Within LAK on r2SCAN geometries, an O atom (bonded to 1 In, 1 Ga and 2 Zn; to 1 In, 1 Ga and 1 Zn without the defect; 3.66 Å from the defect) at interstitial H (charge -1; as H on metal; nearest metals Ga at 1.7 Å, Ga at 2.0 Å, Zn at 2.9 Å, Ga at 2.9 Å and Ga at 3.4 Å) in low-density amorphous InGaZnO4 (5.53 g/cm³) (remark: such values missed their lab check; a learned potential made the glass; usually not the lowest form at this charge; includes a lasting rearrangement of the glass) is found to have a quadrupole coupling C_Q of ¹⁷O of -4.10 MHz.